We ran vdW-DF-cx on ScAgSe2 (P212121) (remark: doubtful: it includes the strain energy of another functional's geometry) and found that its ΔHf is -1.1 eV atom⁻¹.
When a neutral Hf vacancy (V(Hf)) in HfFe4Pt (F-43m, no. 216) (24 atoms per supercell) is calculated with HSE12s (remark: doubtful), the net spin magnetic moment per cell is 48.14 Bohr magnetons.
When a neutral Ga vacancy (V(Ga)) (site 1 of 3) in In2Ga3P3As2 (R3m, no. 160) (40 atoms per supercell) is calculated with DFT (r2SCAN), the average outward displacement of the defect's nearest neighbors is -0.217 angstrom and the largest atomic shift in the host crystal is 0.438 angstrom.
We ran DFT (PBEsol) on W incorporated on the Mo sublattice (W(Mo)) (next to 2 Mo and 6 Ta) in Ta3Mo5 (P4/mmm, no. 123) (1-in-20 replacement) and found that its ΔE_sub is 0.1 eV.